compound  system  functional  remark  result
Hf_Si near the o-Hf0.5Zr0.5O2(100)/a-SiO2 interface  2.1 Å into the amorphous SiO2 from interface 2, at a site bonded to 4 O  HISS  one site in one model; includes a wider rearrangement of the stack; involves a charge at which the stack's own anions bond to each other; not converged with the cell's size; its depth differs with its charge; the same calculation in HSE06 missed its lab check  defect charge transition energy (+4/+2) above the valence band edge of orthorhombic Hf0.5Zr0.5O2 1.98 eV; defect charge transition energy (+2/0) above the valence band edge of orthorhombic Hf0.5Zr0.5O2 2.28 eV
interstitial O near the interface of orthorhombic Hf0.5Zr0.5O2(100) on amorphous Al2O3  4.7 Å into the orthorhombic Hf0.5Zr0.5O2 from interface 2, bonded to 1 Hf + 2 Zr at charge 0, bonded to 2 Hf + 2 Zr at charge -2  HISS  one site in one model; a metastable level in HSE06; the defect moves or rebonds away from this site; its depth differs with its charge; the same calculation in HSE06 missed its lab check  defect charge transition energy (0/-1) above the valence band edge of orthorhombic Hf0.5Zr0.5O2 3.49 eV; defect charge transition energy (-1/-2) above the valence band edge of orthorhombic Hf0.5Zr0.5O2 2.27 eV